1. Ag3In(AsO4)2 [No. 12]: r²SCAN density of states effective mass for electrons 0.31 m_0, conduction band effective density of states N_c at 300 K 4.3e+18 cm^-3, energy difference between the first and second conduction bands 3.44 eV, effective hole mass 4.5 m_0, m_dh* 6.5 m_0, valence-band effective DOS at 300 K 4.1e+20 cm^-3
2. CaZnGe [No. 194]: r²SCAN average Bader charge of Ca 1.42 e, average Bader charge of Zn -0.19 e, average Bader charge of Ge -1.23 e